Calculated properties

Pd2AgSn2 [P-3m1]; MS-B86bl; calculated Eg 0.0 eV
TlPtAsO6 [P312, no. 149]; hybrid DFT (HSE06); calculated Eg 1.7 eV
SrCa2Zn2Ga2 [R-3m, no. 166]; HSE12; calculated Eg 0.0 eV
MgCd2Zn5O8 [Pm, no. 6]; DFT (LDA); calculated Eg 0.4 eV
CaCoO2 [Cmmm, no. 65]; SCAN+rVV10; calculated Eg 0.6 eV
HgZn3SSe3 [Cm]; DFT (r2SCAN); calculated Eg 1.0 eV
Sr4Mg3 [I4/mmm], (110) surface, 8.6 Å film; hybrid DFT (HSE06); calculated Eg 0.0 eV
La2Pd2SiAs [P-6m2, no. 187]; hybrid DFT (HSE06); calculated Eg 0.0 eV
HgPb2Br4 [C2/m, no. 12], (001) face, 7.2 Å film; hybrid DFT (HSE06); calculated Eg 2.3 eV
In2ZrSe3 [P21/m]; r2SCAN+rVV10 (remark: doubtful: the gap is so narrow that the bands may be crossed or inverted); calculated Eg 0.1 eV
FeCoSb4 [P2/m, no. 10]; hybrid DFT (HSE06); calculated Eg 0.0 eV
Y2Ni3B6 [Cmmm, no. 65], (010) face, 4.3 Å film; DFT (PBEsol); calculated Eg 0.0 eV
orthorhombic NaBF4, (100) face, 3.4 Å film; optB88-vdW; calculated Eg 7.6 eV
Pd8Al2Sb [C2/m, no. 12], (100) face, 6.6 Å film; r2SCAN+SOC; calculated Eg 0.0 eV
SiN [Pnnm, no. 58]; r2SCAN0; calculated Eg 3.6 eV
SrAu2Cu [R-3m], (10-10) surface, 6.4 Å film; hybrid DFT (HSE06); calculated Eg 0.0 eV
Y3Co2Zn [P4/mmm, no. 123], (110) face, 4.7 Å film; DFT (r2SCAN); calculated Eg 0.0 eV
BaCaCdPAs [Cmc21, no. 36]; hybrid DFT (HSE06); calculated Eg 1.6 eV
CdHg2Te3 [Cc, no. 9], (010) face, 20.7 Å film; HISS; calculated Eg 1.2 eV
In3GaAlSb5 [Imm2, no. 44]; vdW-DF3-opt1; calculated Eg 0.0 eV
NaAlSe2 [C2/m], (001) surface, 11.3 Å film; hybrid DFT (HSE06); calculated Eg 3.7 eV
Sb4Se3Te3 [Immm, no. 71], (010) face, 9.1 Å film; HISS; calculated Eg 0.0 eV; vs experiment: bulk Sb2Se1.5Te1.5 (alloy): optical gap = 0.09 eV (optical properties)
CaScTiPt2 [I-4m2, no. 119]; HISS; calculated Eg 0.0 eV
Hf2AsP [R3m, no. 160]; r2SCAN+SOC; calculated Eg 0.0 eV